{"formula": "BiInS2", "sg": "P21/m, No. 11", "case": "(1 1 -1)-oriented surface", "xc": "r2SCAN+rVV10", "work function Φ [eV]": 4.54}
{"formula": "Hf6InSb", "sg": "Pm-3, No. 200", "case": "(1 1 1)-oriented surface", "xc": "r2SCAN meta-GGA", "work function Φ [eV]": 3.61}
{"formula": "ScZr4Os5", "sg": "C2/m, No. 12", "case": "(1 1 -2)-oriented surface", "xc": "r2SCAN meta-GGA", "work function Φ [eV]": 4.34}
{"formula": "Ga4B39N32", "sg": "P-3m1, No. 164", "case": "(0001)-oriented surface", "xc": "r2SCAN meta-GGA", "work function Φ [eV]": 4.00}
{"formula": "UW4C4", "sg": "I4/m, No. 87", "case": "(1 3 0)-oriented surface", "xc": "r2SCAN meta-GGA", "work function Φ [eV]": 4.02}
{"formula": "YWC2", "sg": "Pnma, No. 62", "case": "(1 0 1)-oriented surface", "xc": "r2SCAN meta-GGA", "work function Φ [eV]": 2.70}
{"formula": "RuOs2Al2Ge3", "sg": "P-4n2, No. 118", "case": "(1 1 1)-oriented surface", "xc": "r2SCAN meta-GGA", "work function Φ [eV]": 4.72}
{"formula": "HfCuSi", "sg": "Pnma", "case": "(112) surface", "xc": "DFT (PBEsol)", "work function Φ [eV]": 4.36}
{"formula": "TaPdPt2", "sg": "Pmmn, No. 59", "case": "(1 0 1)-oriented surface", "xc": "r2SCAN meta-GGA", "work function Φ [eV]": 5.10}
{"formula": "BaIr2As2", "sg": "I4/mmm", "case": "(105) surface", "xc": "r2SCAN meta-GGA", "work function Φ [eV]": 3.03}
{"formula": "Hf3CoRh2Bi3", "sg": "I-4m2, No. 119", "case": "(1 1 6)-oriented surface, no spin", "xc": "r2SCAN meta-GGA", "work function Φ [eV]": 4.00}
{"formula": "Y2TaReB8", "sg": "Pmc21", "case": "(140) surface", "xc": "r2SCAN meta-GGA", "work function Φ [eV]": 4.01}
{"formula": "Co2BeSi", "sg": "Fm-3m, No. 225", "case": "(2 1 0)-oriented surface", "xc": "r2SCAN meta-GGA", "work function Φ [eV]": 4.64}
{"formula": "BaPt2Cu", "sg": "R-3m", "case": "(01-18) surface", "xc": "r2SCAN meta-GGA", "work function Φ [eV]": 2.44}
{"formula": "LiNbIr6", "sg": "Fm-3m, No. 225", "case": "(1 1 0)-oriented surface", "xc": "r2SCAN meta-GGA", "work function Φ [eV]": 4.58}
{"formula": "BaLaCu2O6", "sg": "Fm-3m, No. 225", "case": "(1 1 0)-oriented surface", "xc": "r2SCAN meta-GGA", "work function Φ [eV]": 6.14}